We ran HSE03 on the (11-20) surface plane of trigonal Sr2NiCu3Si2 [No. 156] (t_film = 10.2 Å) and found that its calculated band gap Eg is 0.0 eV.

When a (110) thin film of RbScO2 (around 10 Å in thickness, indices relative to the ordered structure's axes, outermost Rb exchanged for Na) is calculated with HSE, the calculated band gap Eg is 4.1 eV.

When the (100) surface of WPt4Cu3 [I4/mmm] (7.8 Å film) is calculated with r²SCAN, the calculated band gap Eg is 0.0 eV.

We ran HSE on the (010) surface plane of monoclinic SrBiO2Br [No. 11] (t_film = 4.2 Å) and found that its calculated band gap Eg is 4.2 eV.

We ran SOGGA11-X on monoclinic BaSr3Hf2Se8 [No. 6] and found that its calculated band gap Eg is 4.7 eV.

When a (100) thin film of IrO2 (slab thickness of about 9 Å) is calculated with GGA-PBEsol, the calculated band gap Eg is 0.0 eV.

We ran r²SCAN on a (001) film of TaPt2 (about 8 Å thick ({11-20} on the underlying hexagonal axes), with Nb for the outermost Ta) and found that its calculated band gap Eg is 0.0 eV.

When the (101) surface plane of tetragonal W5Mo4 [No. 139] (t_film = 11.9 Å) is calculated with GGA-PBEsol, the calculated band gap Eg is 0.0 eV.

We ran r²SCAN on the (100) surface of Mg2Au2Ag3 [C2/m] (8.8 Å film) and found that its calculated band gap Eg is 0.0 eV.

When monoclinic Cs8S2TeSe [No. 12] is calculated with r²SCAN, the calculated band gap Eg is 2.2 eV.

When the (100) surface plane of tetragonal BaPtGa3 [No. 107] (t_film = 6.7 Å) is calculated with r2SCAN+D3(BJ)+SOC, the calculated band gap Eg is 0.0 eV.

We ran GGA-PBEsol on the (11-20) surface plane of trigonal Co2PtNiCu4 [No. 156] (t_film = 3.8 Å) and found that its calculated band gap Eg is 0.0 eV.

When the (100) surface of NbW2Mo8 [C2/m] (16.8 Å film) is calculated with HSE, the calculated band gap Eg is 0.0 eV.

When the (110) surface plane of tetragonal NbIr4Al5 [No. 123] (t_film = 6.3 Å) is calculated with HSE, the calculated band gap Eg is 0.0 eV.

We ran HSE12 on a (111) thin film of Y2Ni6B (approximately 9 Å thick, indexed in the unit cell of the ordered structure) and found that its calculated band gap Eg is 0.0 eV.

When a (11-20) thin film of LaScP2 (approximately 12 Å thick, indexed in the unit cell of the ordered structure) is calculated with HSE, the calculated band gap Eg is 0.0 eV.

We ran DFT-LDA on orthorhombic In3GaSe3S [No. 26] and found that its calculated band gap Eg is 0.5 eV.

We ran r2SCAN+D4 on monoclinic Ca5N2Se2 [No. 12] and found that its calculated band gap Eg is 1.7 eV.

When the (11-20) surface plane of trigonal MgInVCl6 [No. 149] (t_film = 12.6 Å) is calculated with r²SCAN, the calculated band gap Eg is 0.5 eV.

We ran r²SCAN on the (100) surface of Pd7InGe2 [I4/mmm] (6.0 Å film) and found that its calculated band gap Eg is 0.0 eV.

We ran TM on the (11-20) surface plane of trigonal Na2SrO2 [No. 164] (t_film = 5.6 Å) and found that its calculated band gap Eg is 1.4 eV.

We ran HSE12 on the (311) surface plane of fluorite-type PtIn2 (t_film = 5.8 Å) and found that its calculated band gap Eg is 0.0 eV.

When YPdNiIn [F-43m] is calculated with PBEsol+DMFT, the calculated band gap Eg is 0.0 eV.

We ran DFT-LDA on Pb6STeSe4 [Cm] and found that its calculated band gap Eg is 0.4 eV.